First-principles data

otherwise H-saturated Si(001)(2×1) containing rebonded SB steps, reaction GeH2(g) → GeH2* (addition to dangling bonds; the Ge atom bridges the two sites) at the two atoms of the upper terrace's last dimer (bare Si and bare Si), 4.73 nm² cell | r²SCAN+rVV10 | zero-point energy correction to the reaction energy from the separated reactants to the product: 0.14 eV
surface reaction CH2CHCH2_ads → CH2CHCH_ads + H_ads on single-crystal Ir(211) | harmonic transition-state theory on optB88-vdW//rev-vdW-DF2 (remark: the same calculation in rev-vdW-DF2 missed its lab check on barriers) | base-10 logarithm of the forward reaction rate constant in s⁻¹ at 200 °C: 6.7 | base-10 logarithm of the forward reaction rate constant in s⁻¹ at 300 °C: 7.6 | base-10 logarithm of the forward reaction rate constant in s⁻¹ at 400 °C: 8.3 | log10 of the backward rate constant in site⁻¹ s⁻¹ at 300 °C and unit coverages: 7.0
gas-phase dissociative ionization e⁻ + MeOH → CH2OH + H⁺ + 2 e⁻, parent molecule: methanol | ωB97M-V//ωB97X-D3(BJ) | Eth (thermochemical, 0 K): 17.50 eV
wet-chemical oxidation of the Ge-Ge bond in a GeH2(OH)-GeH3 cluster representing germanium by aqueous HO2⁻, 3 further explicit waters, etchant at 1 mol/L, one-step oxidation | r²SCAN-D4/SMD//B3LYP-D4 (remark: this method missed its lab check) | relative Gibbs energy of the pre-reactive complex (25 °C, separated reactants as zero): 10.2 kJ mol⁻¹ | Gibbs energy of the transition state relative to the separated reactants (2 Ge-O bonds form, Ge-Ge breaks, O-O breaks and H transfer, 25 °C): 40.3 kJ/mol | Gibbs free energy of the product complex relative to the separated reactants at 25 °C: -350.7 kJ mol⁻¹
intermediate in the aqueous cleavage of the Ti-N bond of Ti(OH)3-NHTi(OH)3 (a cluster model of the oxidised surface of a nitride of Ti) by H3PO4, 3 further explicit waters, etchant at 1 mol/L, a path on which the metal first binds the new group; at this point: with the bond whole and a new group other than water on the metal | B3LYP-D4/C-PCM | internuclear distance of the scissile Ti–N bond to the leaving group: 2.150 angstrom
NH2(ads) on Rh(111), 1.01 nm² cell | rev-vdW-DF2 (remark: a forced packing, past saturation) | work function at an adsorbate density of 15.9 nm⁻²: 2.16 eV | average Bader charge per adsorbate at a coverage of 15.9 nm⁻²: -0.34 e
InGaZnO4 (amorphous, low density, 4.75 g/cm³), Zn atom (bonded to 4 O at 1.90 to 2.21 Å), defect-free, quenched sample 2 | r²SCAN (remark: such values missed their lab check; a learned potential made the glass) | C_Q(⁶⁷Zn): 37.0 MHz | asymmetry ηQ of the quadrupole coupling tensor: 0.34
amorphous In-Ga-Zn-O (In:Ga:Zn = 10:1:1), O atom (bonded to 3 In and 1 Zn; 3.74 Å from the defect) at an O vacancy (charge +2; the missing O was bonded to 3 In and 1 Zn; nearest metals In at 2.5 Å, In at 2.5 Å, In at 2.6 Å, Zn at 2.7 Å and In at 3.3 Å) | LAK on r²SCAN geometries (remark: such values missed their lab check; a learned potential made the glass) | ¹⁷O quadrupolar coupling constant C_Q: -0.94 MHz
free-standing (-101) slab of monoclinic (P21/c) HfO2 with 8 cation layers, with 3 H2O taken up on each face per 35 Å² cell | one-shot HSE06 on r²SCAN+rVV10 orbitals and geometries (remark: the same calculation in r2SCAN+rVV10 missed its lab check) | E_surf (mean of both faces, relative to the crystal and free H2O at 0 K): -0.18 J m-2 | binding energy per adsorbed H2O relative to the pristine film (negative for favorable binding): -1.196 eV
an isolated pair of neutral Te and Hg atoms, lowest electronic state found, relative to the separate atoms | scalar-relativistic ωB97M-V (remark: not checked against measurements) | interaction potential at an internuclear distance of 0.4 Å: 8904.7 eV | interaction potential at an internuclear distance of 0.45 Å: 6235.2 eV | interaction potential at an internuclear distance of 0.5 Å: 4524.0 eV | interaction potential at an internuclear distance of 0.6 Å: 2546.9 eV | interaction potential at an internuclear distance of 0.7 Å: 1479.6 eV | interaction potential at an internuclear distance of 0.8 Å: 891.2 eV
gas-phase reaction WOCl4 → WCl4 + O | r²SCAN+rVV10//PBE0-D3(BJ) (remark: not checked against measurements) | ΔH_rxn at 298 K: 611.4 kJ mol⁻¹
CH3CH(CH3)NCHCHNH(ads) → CH3CH(CH3)NCHCHN(ads) + H(ads) on NiSi(111) with mixed Ni/Si termination | harmonic transition-state theory on rev-vdW-DF2 (remark: this method missed its lab check on barriers; the surface itself rearranges) | base-10 logarithm of the forward reaction rate constant in s⁻¹ at 200 °C: 2.3 | base-10 logarithm of the forward reaction rate constant in s⁻¹ at 300 °C: 4.4 | base-10 logarithm of the forward reaction rate constant in s⁻¹ at 400 °C: 5.9
short-circuited Au(001)/BaTiO3(001)/Au(001) capacitor with a tetragonal P4mm film, 17 cation planes thick, ending in BaO, fcc Au strained to fit the film, abrupt single-domain model, planes counted from the interface that the polarization points away from | r²SCAN+rVV10 (remark: not checked against measurements) | average Bader charge of the cations in cation plane 13: 1.56 e | average Bader charge of the cations in cation plane 14: 2.30 e | average Bader charge of the cations in cation plane 15: 1.56 e | average Bader charge of the cations in cation plane 16: 2.29 e | average Bader charge of the cations in cation plane 17: 1.55 e
formation of SiH2(OH)2 and SiH2(SiH3)2 from H2O and SiH(SiH3)2(SiH2OH) in aqueous solution, undissociated molecules at 1 mol/L in pure water, no explicit solvent | ωB97M-V/SMD//B3LYP-D4 (remark: checked against only a few measurements) | reaction Gibbs energy ΔrG at 25 °C: -109.7 kJ mol⁻¹ | ΔE_elec of reaction: -91.9 kJ mol⁻¹
gaseous Mo(C2H4)(CO)3, name: tricarbonyl(ethylene)molybdenum | ωB97M-V without VV10//ωB97X-D3(BJ) (remark: not checked against measurements) | rotationally averaged electronic polarisability in the static limit: 17.7 Å3
Ru(0001) with Ag in a quarter of its top layer | r²SCAN+rVV10 (remark: the slab's magnetism may be an artefact; the added element's arrangement is assumed) | work function: 5.05 eV
4H-SiC, titanium at the carbon position, on the 2b site with 4 Si neighbours at a mean 1.88 Å | r²SCAN (remark: this charge state isn't settled) | Bader charge of the Ti atom in charge state 0: 0.97 e
dissociation of gaseous Ru(C2H4)(CO)3⁻ into Ru(CO)3⁻ and C2H4 | ωB97M-V//ωB97X-D3(BJ) (remark: not checked against measurements) | dissociation energy D_0: 1.40 eV
c-In2O3, calcium at the indium position, charge +1, spin 1, on the In site with 6 O at a mean 2.18 Å, about Ci symmetry, nucleus: In with 6 O at 2.12 to 2.32 Å, 4.81 Å from the atom with the most spin, mean of 2 alike | DD-PBE0 on HSE06 geometries (remark: a lower, rearranged state exists; the isotropic part lacks core polarization) | ¹¹⁵In isotropic hyperfine constant: -29.9 MHz | b(¹¹⁵In) (A∥ = a + 2b): 0.73 MHz
α-quartz SiO2(0001) with 9.7 geminal silanols per nm², etch step (*O)SiF3 + HCl(g) + H2O(g) → *OH + H2O(g) + SiClF3(g) (HCl breaking the last Si-O back bond, with H2O as the proton's relay; once the site has reacted with 1 HF), 1.44 nm² cell | HSE06-D3(BJ)//r²SCAN+rVV10 with a ωB97M-V cluster correction (remark: not checked against measurements; a better way to the gas may need less) | ΔE for desorbing both volatile reaction products: 1.30 eV
wurtzite Al0.83Sc0.17N with charge-compensating vacancies on 2.08% of cation sites and 2.08% of N sites, stress-free, one quasi-random Al39Sc8N47 cell | r²SCAN | unit-cell parameter a: 3.189 angstrom | cell parameter c: 5.007 angstrom
NO adspecies on the Si termination of TaSi2(10-12) | RPBE//rev-vdW-DF2 (remark: the same calculation in rev-vdW-DF2 missed its lab check; the surface itself rearranges) | surface binding energy of the adsorbate, Eb (negative if bound): -2.05 eV | formation energy relative to NH3(g), H2O(g) and H2(g): 2.05 eV
acid hydrolysis of the Si–N bond in the silicon nitride cluster model Si(NH2)F2-NHSiH3 by H3O⁺ in aqueous solution, 3 further explicit waters, etchant at 1 mol/L, associative path | ωB97M-V/C-PCM//B3LYP-D4 (remark: this method missed its lab check; the change with temperature is unreliable; probably overstates the barrier, as another protonated group would leave first; ωB97M-V's Si-N barriers are far below those from measured etch rates) | log10 k (Eyring, per bond, k in s⁻¹, 80 °C, 1 M etchant): 6.1 | log10 k (Eyring, per bond, k in s⁻¹, 160 °C, 1 M etchant): 6.0
TiC (Fm-3m), magnesium at the titanium position, rich limits set by the pure elements or spontaneous vacancies, ignoring other compounds | PBEsol on r²SCAN geometries (remark: not checked against measurements) | solution energy of Mg under Ti-rich conditions, relative to bulk Mg: 3.65 eV | solution energy of Mg under C-rich conditions, relative to bulk Mg: 2.98 eV
reaction 5 Ni(acac)2(g) + 13 Al(C2H5)3(g) → Ni5Al3(s) + 10 Al(C2H5)2(acac)(g) + 19 C2H4(g) + 19/2 H2(g), acac: acetylacetonate | optB88-vdW//rev-vdW-DF2 (remark: this method missed its lab check, putting depositions too far uphill) | ΔE_elec of reaction: -10.65 eV | reaction free energy at 200 °C with each gas at 1 bar: -25.00 eV | reaction free energy at 300 °C with each gas at 1 bar: -27.48 eV | reaction free energy at 400 °C with each gas at 1 bar: -29.93 eV
NH3 adsorbed on Mo(110), with half a layer of O in threefold hollows (2×1), coverage 0.89 per nm², intact | r²SCAN+rVV10 | Q_Bader(adsorbate), net: 0.12 e | ΔΦ: -0.81 eV
CaNi2Zn3 (P6/mmm), r2SCAN structure | PBEsol | (ρ₀λ)_a, constant mean free path: 15.9 ×10⁻¹⁶ Ω m² | ρ₀λ product along c (constant mean free path approximation): 7.88 ×10⁻¹⁶ Ω m² | ρλ (constant λ, from direction-averaged σ): 11.9 ×10⁻¹⁶ Ω m²
a-MoO3 surface (4.1 OH nm⁻²) representing the native oxide of molybdenum, reaction O-[C6H11]* + MoCl5 → O-MoCl4* + [C6H11]Cl at a full inhibitor layer of 3-hexyne (bound by hexyne + H* → C6H11*; 2.7 per nm²), less one molecule per cell,, 1.46 nm² cell, gas at 10 Pa | transition-state theory on HSE06-D3(BJ)//r²SCAN+rVV10 (remark: not checked against measurements; a structure isn't fully relaxed; from a constrained structure, not a true saddle; one patch of a glass that a learned potential made; with estimated vibrations) | log10 of the net rate per site in s⁻¹ at 250 °C, ignoring competing reactions: -13.4 | log10 of the net rate per site in s⁻¹ at 400 °C, ignoring competing reactions: -10.9 | log10 of the net rate per site in s⁻¹ at 550 °C, ignoring competing reactions: -9.2
AlN(0001) with every outermost Al atom capped, 75% by NH2 and 25% by NH3, reaction MoO2Br2 → MoO2Br2* (in which the surface's N-H bond parts), 1.00 nm² cell | r²SCAN+rVV10 (remark: this method missed its lab check on barriers; includes a surface proton's move; the polar slab has an unscreened field) | activation energy from the adsorbed state: 0.79 eV
gaseous GaHMe2⁺, doublet, cation of: hydridodimethylgallium | ωB97X-D3(BJ) | minimum stockholder (Hirshfeld) spin population summed over the atoms of one methyl ligand: 0.07 | highest methyl ligand spin population (Hirshfeld): 0.73
Si2H6 adsorbed on Si-terminated NiSi2(111) precovered with 3.3 acac per nm², 1.54 nm² cell, acac: acetylacetonate | r²SCAN+rVV10//rev-vdW-DF2 (remark: the same calculation in rev-vdW-DF2 missed its lab check on clean surfaces) | surface binding energy of the adsorbate, Eb (negative if bound): -0.29 eV
3C-SiC (F-43m) with Bi on 0.926% of the Si sites (4.5×10²⁰ cm⁻³), periodic array of neutral dopants, at the undoped r2SCAN lattice, no spin-orbit coupling | r²SCAN (remark: the same calculation in HSE06 missed its lab check) | electron optical mass (pristine host, rigid-band model, same carrier concentration): 0.327 m_e | unscreened plasma frequency ħω_p (rigid-band model of the undoped host, same electron density): 1.38 eV